{"formula": "clean (0001) surface of cobalt", "case": "surface Co atom (bonded to H and 9 Co, and to Si of the adsorbate; 0.1 Å above the adsorbate-free surface's top heavy atom; one of 3 alike) beside the adsorbed product of the step SiH3* → SiH2* + H* (earlier: SiH4 dissociates at its bond to H), surface coverage 1.19 nm⁻²", "xc": "RPBE ΔSCF on r2SCAN+rVV10 geometries", "remark": "its lab check passed, but had no case like this; the product may have lower forms; about the mean of a spin-split line", "ΔBE(Co 2p3/2) vs. the substrate peak [eV]": -0.05}